Simulation summary

r2SCAN+U predicts that iron titanium oxide (Fe₂TiO₄) (P2₁) has a ⟨q_Bader⟩(Fe) of 1.45 e, a ⟨q_Bader⟩(Ti) of 2.37 e and a ⟨q_Bader⟩(O) of -1.31 e.
r2SCAN+U+rVV10 gives CuCr(NH₃)₄O₄ (C2/c) an electron occupation of the 3d subshell per copper atom of 9.3, a normalized first moment of the occupied Cu 3d projected density of states about the VBM of -3.27 eV, an electron occupation of the 3d subshell per chromium atom of 3.9, a normalized first moment of the occupied Cr 3d projected density of states about the VBM of -4.35 eV, an electron occupation of the 2p subshell per oxygen atom of 4.8 and a normalized first moment of the occupied O 2p projected density of states about the VBM of -2.86 eV.
r²SCAN predicts that Tl3CeF7 (Cm) has an electron DOS effective mass of 42 m₀, an electron effective density of states (Nc) at 300 K of 6.8e+21 cm^-3, a CB1–CB2 separation of 0.10 eV, a mh* of 3.6 m₀, a density-of-states mass md* for holes of 6.9 m₀ and a NV (300 K) of 4.5e+20 cm^-3.
r²SCAN gives defect chalcopyrite CoGa₂S₄ an electron occupation of the 3d subshell per cobalt atom of 7.4, a normalized first moment of the occupied Co 3d projected density of states about the VBM of -2.20 eV, an electron occupation of the 4s subshell per gallium atom of 1.0, a normalized first moment of the occupied Ga 4s projected density of states about the VBM of -7.73 eV, an electron occupation of the 4p subshell per gallium atom of 1.7 and an electron occupation of the 3p subshell per sulfur atom of 4.7.
r²SCAN predicts that AgBeAsO₄ (I4̄) has a shortest Be–O bond length of 1.63 angstrom, a shortest As–O bond length of 1.69 angstrom and a shortest Ag–O bond length of 2.38 angstrom.
r2SCAN+rVV10 predicts that La₄GeAsS₂ (P2/m) has an ωp of 3.26 eV, a root-mean-square Fermi velocity of 6.44 ×10⁵ m/s, a bulk resistivity × electron mean free path of 29.8 ×10⁻¹⁶ Ω m², a plasma frequency along the direction where it is lowest of 3.24 eV, a highest plasma frequency ωp in any direction of 3.29 eV and an electrical resistivity times electron mean free path (ρ·λ) for transport along the best axis of 29.3 ×10⁻¹⁶ Ω m².
r²SCAN gives strontium iridium germanide (Sr₃IrGe₃) (Cmcm) a N(EF) of 0.45 per eV per atom.
r²SCAN predicts that BaMgSn3 (I4mm) has a worst-axis ρ0λ of 117 ×10⁻¹⁶ Ω m².
r²SCAN gives Zr2TiNbO (P4/mmm) a L* value of 81, an a* of -2, a CIELAB yellow-blue coordinate b* of 6 and a chroma C* of 6.
r2SCAN+rVV10 gives HgPuO2(TeO3)2 (C2/m) a net magnetic moment μ of 0.00 μB per atom.
r2SCAN+U shifted to the HSE06 gap predicts that Rb₂Fe₂O(AsO₄)₂ (Pnma) has a direct-transition absorption onset at α = 1 × 10⁴ cm⁻¹ of 3.37 eV, a calculated absorption onset relative to the band gap of 0.40 eV, a direct-transition absorption onset at α = 10 × 10⁴ cm⁻¹ of 4.32 eV, a 589 nm absorption coefficient due to k-conserving transitions of 0.00 per μm and a maximum theoretical PV efficiency for a 0.5-micrometer-thick absorber (direct absorption only) of 1.7 %.
r²SCAN gives intermetallic IrZn₅ (Cmmm) a calculated band gap with SOC of 0.00 eV.